{"formula": "AlN in the flat-layer P6_3/mmc-type hexagonal structure (planarity imposed), cation sites 6.25% occupied by Si and 2.08% vacant for charge neutrality", "case": "lattice-matched in plane to wurtzite (0001), biaxially strained by +3%, one SQS supercell (Al₄₄Si₃N₄₈)", "xc": "r2SCAN+rVV10", "cell volume normalised by the number of cation sites [Å3]": 18.72, "lattice constant ratio (c/a)": 1.335, "σ∥ (mean in-plane stress, tensile positive) [GPa]": -13.2}